Computed values

Q: What does SevenNet-l3i5 (machine-learned potential) give for a P substitutional on Ge (site 2 of 4) in SnSi3Ge4 (space group No. 156) (on 1 of 16 sublattice sites)?
A: The substitutional energy is -0.1 eV.

Q: What does DFT (PBE) give for Al2GaN3 (space group No. 6)?
A: The cell volume per atom is 11 Å3/atom.

Task: estimate the DFT (PBEsol) result for YLa3O6 (space group No. 8).
Answer: a 13.62 Å, lattice parameter b 3.858 Å, unit-cell parameter c 6.640 Å and angle between the a and c axes of the conventional cell 118.9 deg

Q: What does DFT (PBEsol) give for a 2D sheet of SiTe2?
A: The workfunction is 5.0 eV.

Task: estimate the DFT (r2SCAN) result for the pyrite-type PdSe2(010) surface (6.3 Å slab) (remark: doubtful: it includes the strain energy of another functional's geometry).
Answer: E_surf 0.3 J m-2

Task: estimate the DFT (PBE) result for the ZrHf2CN2(10-10) surface (space group No. 164) (11.3 Å slab).
Answer: mean nearest-neighbour distance 2.178 Å, film thickness t from the outermost nuclear positions 9.915 Å and separation of the closest pair of atoms 2.027 Å

Q: What does DFT (LDA) give for a thin (100)-oriented layer of NaHS (~11 Å thick, indexed on the ordered crystal's axes, outermost Na replaced by Ag)?
A: The ionization potential is 5.9 eV.

Task: estimate the SevenNet-l3i5 (machine-learned potential) result for Cd2NiCoSb8 (space group No. 2).
Answer: mixing enthalpy with respect to P21/c NiCdSb4 and P21/c CoCdSb4 -2.835 meV/atom